Simulation summary

In1 Mg2 Pt1 (P63/mmc), (10-12) surface plane by r²SCAN -> WF 3.85 eV
N5 Na1 Nb2 Ti2 (C2/m), (010) surface plane by r²SCAN -> WF 2.37 eV
Pd2HfGa (P63/mmc), (11-22) surface by GGA-PBEsol -> WF 4.18 eV
ZrGeSi (I41/amd), (116) surface by r²SCAN -> WF 4.31 eV
Hf2 Sb1 (C2/m), (001) surface plane by r²SCAN -> WF 4.03 eV
B3 Os1 Ru2 Zr3 (Pmma), (211) surface plane by r²SCAN -> WF 4.08 eV
Hf3 O1 (R-3c), (11-23) surface plane by r²SCAN -> WF 3.88 eV
Ni1 Sc1 Si1 (Pnma), (201) surface plane, spin polarization neglected by r²SCAN -> WF 3.76 eV
Fe1 Ga4 (P4/mmm), (111) surface plane by r²SCAN -> WF 4.57 eV
La4Ru (I41/amd), (103) surface by r²SCAN -> WF 2.54 eV
Ga1 Ge3 Hf5 (P63/mcm), (0001) surface plane by r²SCAN -> WF 3.95 eV
tetragonal Pt3Al (P4/mbm), (101) surface plane by r²SCAN -> WF 5.18 eV